rev-vdW-DF2 run on α-cristobalite SiO2(101) with 4.9 single silanols per nm², band of the Ta-O stretch of OH bonded to Ta (one mode per cell) at the reacting site after the step Ta-O-H* + HfCl4 → Ta-O-HfCl3* + HCl (earlier: TaCl5 binds at O-H and loses Cl as HCl, then H2O replaces the grafted group's Cl with OH, releasing HCl (four times)), 1.6 nm² cell (remark: the product may have lower forms) finished: ⟨d⟩ of the stretching bonds = 1.878 Å